HfZrO4 [Pc], Si–C complex (Si_{Hf}–C_{O}), polar orthorhombic phase, Hf and Zr in alternate (001) planes, charge -2, on the O site with 2 Hf at 2.13 to 2.25 Å and 2 Zr at 2.13 to 2.26 Å, atom: C with 1 Si at 1.82 Å, 2 Zr at 2.17 to 2.25 Å and 1 Hf at 2.29 Å, part of the defect / HSE06 ΔSCF on r2SCAN geometries (remark: such values missed their lab check) / core-level C 1s binding-energy shift (relative to C on O's site at charge -2): 0.67 eV
NH2/NH-terminated β-Si3N4(10-10) (4.5 NH2 nm⁻², 4.5 NH nm⁻²), reaction NH2* + H2S → SH* + NH3 (surface group's replacement), 1.32 nm² surface cell / ωB97M-V//r2SCAN+rVV10 with a CCSD(T) cluster correction (remark: not checked against measurements) / adsorption energy before reaction (negative if bound): -0.38 eV / reaction energy (from the separated reactants to the separated products): 0.27 eV / reaction energy (from the separated reactants to the adsorbed products, before desorption): -0.09 eV / desorption energy of the gaseous product: 0.37 eV
gas-phase oxidative addition CoCp(CO) + SiH4 → CoH(SiH3)Cp(CO) / collision-limit rate theory on r2SCAN-D4//ωB97X-D3(BJ) (remark: the same calculation in ωB97M-V missed its lab check on rates; no saddle was found, and the real rate may be far lower; needs a change of spin, so may be far slower; may be far slower at low pressure) / log10 of an upper bound on the rate constant in cm³ molecule⁻¹ s⁻¹ (100 °C, singlet path, high-pressure limit): -9.4 / log10 of an upper bound on the rate constant in cm³ molecule⁻¹ s⁻¹ (200 °C, singlet path, high-pressure limit): -9.3 / log10 of an upper bound on the rate constant in cm³ molecule⁻¹ s⁻¹ (300 °C, singlet path, high-pressure limit): -9.3 / log10 of an upper bound on the rate constant in cm³ molecule⁻¹ s⁻¹ (400 °C, singlet path, high-pressure limit): -9.2
H atom transfer from adsorbed COH to the Al-terminated Al3Ta(110) surface, leaving CO* / RPBE//rev-vdW-DF2 (remark: not checked against measurements) / reaction energy (each species adsorbed separately): -0.62 eV
reaction Ru(MeCp)2(g) + 24 O3(g) → Ru(s) + 12 CO2(g) + 7 H2(g) + 24 O2(g) / r2SCAN+rVV10//rev-vdW-DF2 (remark: this method missed its lab check, putting depositions too far uphill) / electronic reaction energy: -89.48 eV / reaction free energy with each gas at 1 bar (200 °C): -101.97 eV / reaction free energy with each gas at 1 bar (300 °C): -104.41 eV / reaction free energy with each gas at 1 bar (400 °C): -106.82 eV
vapor-phase elimination of atomic I from SiHBrI2 to give SiHBrI / CCSD(T)//ωB97X-D3(BJ) (remark: not checked against measurements) / bond dissociation energy at 0 K: 2.96 eV
atomic helium (one atom) on a free-standing pristine two-layer sheet of hexagonal SiO2 / rev-vdW-DF2 on r2SCAN+rVV10 geometries (remark: r2SCAN+rVV10 missed its lab check on the few such cases measured; partly strain, at r2SCAN+rVV10's lattice constant) / energy relative to the free gas (at the transition state for passing through): 0.109 eV / barrier to pass through the sheet from its physisorption well: 0.136 eV / barrier from its well within the opening to the highest point of its way through: 0.152 eV
glassy Ga2O3, Ga atom (bonded to 5 O; to 6 O without the defect; 2.08 Å from the defect) at an O vacancy (charge +2; the missing O was bonded to 4 Ga; nearest metals Ga at 1.9 Å, Ga at 2.1 Å, Ga at 2.4 Å, Ga at 2.6 Å and Ga at 3.1 Å) / DFT (r2SCAN) (remark: such values missed their lab check; a learned potential made the glass) / quadrupole coupling C_Q of ⁷¹Ga: -17.2 MHz / field-gradient asymmetry η: 0.30
reaction Al(Me-amd)(C2H5)2* → Al(Me-amd)(C2H5)* + C2H5* on Al-terminated RuAl(100), Me-amd: N,N'-dimethylacetamidinate / optB88-vdW//rev-vdW-DF2 (remark: the same calculation in rev-vdW-DF2 missed its lab check) / activation barrier from the adsorbed reactant: 0.58 eV / energy of the transition state relative to the gas-phase reactant: -1.38 eV
zinc-blende GaP, P antisite on the Ga site (P_{Ga}), global-minimum configuration found for each charge state / DFT (r2SCAN) (remark: not checked against measurements) / isotropic principal value of the elastic dipole (positive if it expands the crystal) (charge +2, Fermi level at the valence band top): -0.6 eV
polar orthorhombic (space group No. 29) Hf0.5Zr0.5O2 with Y on 6.25% of cation sites, compensating V_O on 1.56% and uncompensated V_O on 1.56% of O sites, fully relaxed, single Hf15Zr15Y2O62 SQS / hybrid DFT (HSE06) (remark: not checked against measurements) / Hill bulk modulus: 205 GPa / Hill shear modulus: 101 GPa
bixbyite In2O3 [Ia-3], Mo on In's site, in its lowest form at each charge / DFT (r2SCAN) (remark: one charge would lose its carrier to a band; not checked against measurements) / transition level above valence band (+2/+1): 1.70 eV / pressure coefficient of the transition level's height above the valence band (+2/+1): -11 meV/GPa / pressure coefficient of the transition level's depth below the conduction band (+2/+1): 45 meV/GPa
polar orthorhombic (Pca21) HfO2 with La on 3.12% of the cation sites and F on 1.56% of the anion sites, stress-free, one quasi-random Hf31LaO63F cell, single domain, axis 1 the long one and 3 along the polarization as counted from fluorite / DFT-PBEsol (remark: not checked against measurements) / elastic constant C44: 88 GPa / elastic constant C55: 89 GPa / elastic constant C66: 127 GPa
single Ir atom on a freestanding hexagonal-phase SiO2 bilayer, pristine, as adsorbed / r2SCAN+rVV10 / Bader charge of Ir: 0.00 e / Hirshfeld moment of Ir: 2.88 μB / net spin moment: 3 μB / shortest Ir-O distance: 2.51 Å
gaseous ZrF3 / PBE0-D3(BJ) / Zr-F distance (centre to ligand): 1.90 Å / intrinsic atomic orbital charge on the central Zr: 1.52 e / Bader charge on the central Zr: 2.18 e
bare TiN(100), reaction MoCl5 → MoCl4* + Cl* at a full inhibitor layer of trichloro(propyl)silane (bound by Si(nPr)Cl3 → SiC3H7Cl2* + Cl*; 1.7 per nm²), less one molecule per cell,, 1.78 nm² cell / optB88-vdW//r2SCAN+rVV10 (remark: not checked against measurements; an unconfirmed saddle; its electronic state is in doubt) / transition-state energy (relative to the separated reactants): -4.38 eV / activation barrier (from the adsorbed state): 0.91 eV / shift of the transition-state energy by the inhibitor (inhibited less uninhibited surface, each at its best site): 0.69 eV
gas-phase reaction Zr(tBu)(OMe)3 → ZrH(OMe)3 + Me2C=CH2 / ωB97M-V//PBE0-D3(BJ) (remark: not checked against measurements) / activation enthalpy at 298 K (one step): 137.0 kJ/mol / Gibbs energy of activation at 298 K and 1 bar (one step): 139 kJ/mol / Gibbs energy of activation at 500 K and 1 bar (one step): 139 kJ/mol / Gibbs energy of activation at 700 K and 1 bar (one step): 139 kJ/mol
polar orthorhombic ZrO2 (space group Pca2₁), (001)-oriented film under -3% epitaxial (biaxial) strain, coherent switching by the shift-across (SA) path through Pbcm / r2SCAN+rVV10 / mean travel of the anions relative to the cations: 0.668 Å / effective charge of an anion over its travel: -1.93 e
AlHI* dissociation to AlI* + H* on the CoAl(110) surface exposing both Al and Co / r2SCAN+rVV10//rev-vdW-DF2 (remark: this method puts whole depositions too far uphill; the slab's lower magnetic state isn't used) / reaction energy (each species adsorbed separately): -0.14 eV
amorphous mixed oxide of indium, gallium and zinc in the atomic proportions 3:2:1, In atom (bonded to 5 O; 3.51 Å from the defect) at an O vacancy holding two H (charge +2; as one H on metal and a hydroxyl; the missing O was bonded to 2 In, 1 Ga and 1 Zn; nearest metals Ga at 1.9 Å, Zn at 2.4 Å, In at 2.7 Å, In at 3.0 Å and In at 3.7 Å) / LAK on r2SCAN geometries (remark: such values missed their lab check, which had only other elements; a learned potential made the glass) / quadrupole coupling C_Q of ¹¹⁵In: 198 MHz
B-Ta2O5 [C2/c], S on O's site, on the 4e site with 2 Ta neighbours at a mean 1.91 Å, with the pure elements as reservoirs / r2SCAN with HSE06 band edges (remark: not checked against measurements) / formation energy with Fermi level in mid gap: 4.13 eV / most stable charge with Fermi level in mid gap: 0.00 e
NiSi [Pnma], MnP-type, b < a < c, uniaxial tension along [011], all other stress components relaxed / DFT (r2SCAN) / distance between the Ni-Ni neighbours that the load stretches most (at 0% tensile strain): 2.686 Å / distance between the Ni-Ni neighbours that the load stretches most (at 1% tensile strain): 2.722 Å / distance between the Ni-Ni neighbours that the load stretches most (at 2.5% tensile strain): 2.777 Å / distance between the Ni-Ni neighbours that the load stretches most (at 5% tensile strain): 2.890 Å / distance between the Ni-Ni neighbours that the load stretches most (at 6.2% tensile strain): 2.956 Å / distance between the Ni-Ni neighbours that the load stretches most (at 7.5% tensile strain): 3.035 Å
adlayer of PtCp on Pt(111), surface cell area 1.29 nm² / r2SCAN+rVV10//rev-vdW-DF2 (remark: not checked against measurements; lies above a mixture of thinner and denser layers in rev-vdW-DF2) / mean formation energy per adsorbate (1.6 per nm², against Pt(s), CH4(g) and H2(g)): 5.72 eV / mean formation energy per adsorbate (2.3 per nm², against Pt(s), CH4(g) and H2(g)): 5.58 eV / mean formation energy per adsorbate (3.9 per nm², against Pt(s), CH4(g) and H2(g)): 6.07 eV
amorphous InGaZnO4, reaction Ga-O + H2 → Ga-H + H-O of one molecule with one Ga-O bond, at one 1.89 Å bond picked for a low transition state, with the attacked Ga bonded to 5 O, and the leaving O to 2 Ga and 1 Zn at angles of 96° and 149° to the bond / r2SCAN+rVV10 (remark: a learned potential made the glass; other bonds change too; reducing the cations instead may be far more favourable; the attacked bond doesn't fully break) / zero-point correction to the transition-state energy (relative to the free gas and the empty glass): 0.12 eV / zero-point correction to the reaction energy (from the free gas and the empty glass): 0.20 eV